{"compound": "monoclinic zirconium(IV) oxide", "system": "rhodium at the zirconium position (RhZr)", "method": "r2SCAN with HSE06 band edges", "remark": "less sure for a partly filled d or f shell; a charge may not be stable; the carriers may be the host's own; the host's gap may be too narrow", "charge-state transition level (4+/2+) referenced to the VBM [eV]": 0.28, "charge-state transition level (4+/2+) under the CBM [eV]": 4.93}
{"compound": "Ga-site Si in free-standing GaS single layer", "method": "r2SCAN+rVV10", "remark": "such values missed their lab check", "charge-state transition level (+/0) referenced to the VBM [eV]": 2.09, "charge-state transition level (+/0) under the CBM [eV]": 0.71, "defect level ε(+1/0) with respect to the vacuum level [eV]": -4.40, "charge-state transition level (0/-) referenced to the VBM [eV]": 2.40, "charge-state transition level (0/-) under the CBM [eV]": 0.41, "defect level ε(0/-1) with respect to the vacuum level [eV]": -4.10}
{"compound": "2H-molybdenum(IV) selenide", "system": "germanium at the selenium position (GeSe)", "method": "r2SCAN+rVV10 with HSE06 band edges", "charge-state transition level (-/2-) referenced to the VBM [eV]": 1.06, "charge-state transition level (-/2-) under the CBM [eV]": 0.33}
{"compound": "2H-moly disulfide", "space_group": "P6₃/mmc", "system": "phosphorus interstitial (Pᵢ)", "method": "r2SCAN+rVV10 with HSE06 band edges + a hydrogenic model with r2SCAN's band mass", "remark": "a lower state may be missing", "charge-state transition level (0/-) referenced to the VBM [eV]": 0.09, "charge-state transition level (0/-) under the CBM [eV]": 1.39}
{"compound": "HfZrO4", "space_group": "Pc", "system": "interstitial H, net spin 1 μB at charge 0 and 0 μB at charge -1", "method": "HISS", "remark": "one charge is never the lowest (negative U); this method missed its lab check", "charge-state transition level (0/-) referenced to the VBM [eV]": 3.33, "charge-state transition level (0/-) under the CBM [eV]": 3.16}
{"compound": "rutile tin(IV) oxide", "space_group": "P4₂/mnm", "system": "silver interstitial (Agᵢ)", "method": "r2SCAN with HSE06 band edges + a hydrogenic model with r2SCAN's band mass", "remark": "a lower state may be missing; less sure for a partly filled d or f shell; the host's gap may be too narrow", "charge-state transition level (+/0) referenced to the VBM [eV]": 2.83, "charge-state transition level (+/0) under the CBM [eV]": 0.02}
{"compound": "indium gallium zinc oxide", "space_group": "P2/m", "system": "lithium at the zinc position complexed with a vacancy on the indium sublattice (LiZn–VIn), cations ordered, In site, first shell of 6 O with mean distance 2.19 Å, m_tot = 2 μB at q = -2 and 1 μB at q = -3", "method": "HSE06", "remark": "one charge is never the lowest (negative U); the pair isn't bound at some charges", "charge-state transition level (2-/3-) referenced to the VBM [eV]": 1.45, "charge-state transition level (2-/3-) under the CBM [eV]": 1.57}
{"compound": "a vacancy of S beside a vacancy of S in the same plane in free-standing monolayer 1T-ZrS2", "method": "HSE06", "remark": "a shallow level, mostly set by the cell's size; depends on the cell's size; an unsure charge correction; such values missed their lab check", "charge-state transition level (2+/+) referenced to the VBM [eV]": 1.48, "charge-state transition level (2+/+) under the CBM [eV]": 0.57, "defect level ε(+2/+1) with respect to the vacuum level [eV]": -5.63}
{"compound": "rhombohedral perovskite lanthanum aluminium oxide", "system": "hydrogen interstitial (Hᵢ), lowest formation energy configuration for each q", "method": "DD-r2SCAN", "remark": "not checked against measurements", "charge-state transition level (+/-) referenced to the VBM [eV]": 4.79}
{"compound": "anatase (titanium(IV) oxide)", "system": "barium at the titanium position (BaTi)", "method": "DD-RSH-CAM", "charge-state transition level (0/2-) referenced to the VBM [eV]": 2.70, "charge-state transition level (0/2-) under the CBM [eV]": 1.96}
{"compound": "hafnium(IV) oxide", "space_group": "Pca2₁", "system": "argon interstitial (Arᵢ)", "method": "HSE06", "remark": "the carriers may be the host's own; a lower state may be missing; a charge may not be stable; the host's gap may be too narrow; the guest may have taken a host atom's site; this method missed its lab check", "charge-state transition level (4+/2+) referenced to the VBM [eV]": 0.56, "charge-state transition level (4+/2+) under the CBM [eV]": 5.51}
{"compound": "beta-trisilicon tetranitride", "space_group": "P6₃/m", "system": "iridium at the silicon position (IrSi)", "method": "DD-RSH-CAM", "remark": "spin-orbit coupling matters here, and is left out; less sure for a partly filled d or f shell", "charge-state transition level (+/0) referenced to the VBM [eV]": 2.13, "charge-state transition level (+/0) under the CBM [eV]": 4.75, "charge-state transition level (0/-) referenced to the VBM [eV]": 3.22, "charge-state transition level (0/-) under the CBM [eV]": 3.66, "charge-state transition level (-/2-) referenced to the VBM [eV]": 4.41, "charge-state transition level (-/2-) under the CBM [eV]": 2.47}
{"compound": "cubic boron monoarsenide", "space_group": "F4̄3m", "system": "zinc interstitial (Znᵢ)", "method": "r2SCAN with HSE06 band edges", "remark": "a lower state may be missing; may be too deep; only probably shallow", "charge-state transition level (+/0) referenced to the VBM [eV]": 1.65, "charge-state transition level (+/0) under the CBM [eV]": 0.18}
{"compound": "diamond cubic elemental silicon", "space_group": "Fd3̄m", "system": "silicon interstitial (Siᵢ), lowest formation energy configuration for each q", "method": "r2SCAN", "charge-state transition level (0/-) referenced to the VBM [eV]": 0.75, "pressure coefficient of the (0/-1) transition level relative to the valence band maximum [meV/GPa]": -10, "pressure coefficient of the depth of the (0/-1) charge transition level below the conduction band edge [meV/GPa]": -8}
{"compound": "ordered In₀.₇₅Al₀.₂₅As", "space_group": "P4̄3m", "system": "phosphorus interstitial (Pᵢ), atomically ordered alloy", "method": "r2SCAN+rVV10 with HSE06 band edges", "remark": "a lower state may be missing; spin-orbit coupling matters here, and is left out", "charge-state transition level (+/0) referenced to the VBM [eV]": 0.72, "charge-state transition level (+/0) under the CBM [eV]": 0.32}
{"compound": "alpha-aluminum(III) oxide", "system": "boron at the oxygen position (BO)", "method": "G0W0 from r2SCAN + r2SCAN relaxation energies", "remark": "a charge may not be stable; the host's gap may be too narrow; not converged with the cell's size; not checked against measurements", "charge-state transition level (2+/+) referenced to the VBM [eV]": 4.97, "charge-state transition level (+/0) referenced to the VBM [eV]": 5.53}